{"formula": "C21H15F2NO", "sg": "No. 4", "xc": "DFT-HSE06", "calculated minimum direct band gap [eV]": 3.93, "calculated energy gap including spin-orbit interaction [eV]": 3.93}